Simulation summary

C13H9CdNO4 (C2/c) was studied in r2SCAN+rVV10, where its formation energy equals -0.32 eV/atom.
Within r2SCAN+SOC, Hf2FeIr2CuGa2 (P-4m2) is found to have a magnetic anisotropy constant of 2.06 MJ/m³ and a magnetic anisotropy energy of 1.6 meV per magnetic atom.
BaHfGeO5 (C2/c) was studied in HSE06, where its calculated band gap equals 5.36 eV.
Within r²SCAN, CoZnSb (F-43m) is found to have a states at the Fermi level per eV per atom of its element (Co 3d) of 1.25, a states at the Fermi level per eV per atom of its element (Zn 3d) of 0.020, a states at the Fermi level per eV per atom of its element (Sb 5s) of 0.042 and a states at the Fermi level per eV per atom of its element (Sb 5p) of 0.46.
Y2BiAs (R-3m) was studied in r2SCAN+rVV10, where its wavelength (dip in reflectance) equals 560 nm and its reflectance (dip in reflectance) equals 34 %.
Within r²SCAN, Zr8C3N4 (C2/m) is found to have a reflectance (450 nm) of 38 %, a reflectance (550 nm) of 53 %, a reflectance (633 nm) of 53 % and a reflectance (650 nm) of 54 %.
Within r2SCAN+rVV10 shifted to the HSE06 gap, C2H6O2N4 (P21/c) is found to have an onset of direct absorption at 1 per μm of 4.24 eV, a calculated onset above band gap of 0.05 eV, an onset of direct absorption at 10 per μm of 4.36 eV, a direct absorption at 589 nm of 0.00 per μm and an efficiency of an ideal solar cell 0.5 μm thick by direct absorption of 0.0 %.
Ta2CSeS (P3m1) was studied in r2SCAN+rVV10, where its band centre from the Fermi level (filled shells, S 3p) equals -3.76 eV.
SrEuH2Br2 (P4mm) was studied in r2SCAN shifted to the HSE06 gap, where its onset of direct absorption at 1 per μm equals 3.01 eV, its calculated onset above band gap equals 0.22 eV, its onset of direct absorption at 10 per μm equals 3.47 eV, its direct absorption at 589 nm equals 0.00 per μm and its efficiency of an ideal solar cell 0.5 μm thick by direct absorption equals 4.4 %.
BaIrAs2 (Cmcm) was studied in r²SCAN, where its density equals 8.66 g/cm³.
Y3Zn8Ga3 (Immm) was studied in r²SCAN, where its electrons per atom (filled shells, Y 4d) equals 2.6, its band centre from the Fermi level (filled shells, Y 4d) equals -2.14 eV, its electrons per atom (filled shells, Zn 3d) equals 9.9, its band centre from the Fermi level (filled shells, Zn 3d) equals -7.53 eV, its electrons per atom (filled shells, Ga 4s) equals 1.3 and its band centre from the Fermi level (filled shells, Ga 4s) equals -6.48 eV.
Within r²SCAN, SrCa5S6 (C2/m) is found to have a gap slope with pressure of -37.1 meV/GPa, a calculated gap slope with log volume of 2.21 eV, a calculated least direct gap slope with log volume of 1.39 eV and a hydrostatic bulk modulus of 59.5 GPa.